shandite-type Ni$_3$Sn$_2$S$_2$ in R$\bar{3}$m, Cl substituting for S, 1/8 substitution by PBEsol -> substitution energy 0.60 eV
ordered AlSb$_{0.5}$As$_{0.5}$ in P$\bar{4}$m2, Ge substituting for As, 1/8 substitution by vdW-DF-cx (remark: doubtful: it includes the strain energy of another functional's geometry) -> substitution energy 1.43 eV
ordered HfS$_{0.5}$Se$_{0.5}$Te in Cm, P substituting for S (site 2 of 2), 1/4 substitution by MACE-MPA-0 (machine-learned potential) (remark: doubtful: it includes the strain energy of another functional's geometry) -> substitution energy 1.70 eV
ordered Ga$_{0.6}$Al$_{0.4}$As in Cm, Si substituting for Ga (site 2 of 2), 1/9 substitution by MACE-MPA-0 (machine-learned potential) -> substitution energy 0.78 eV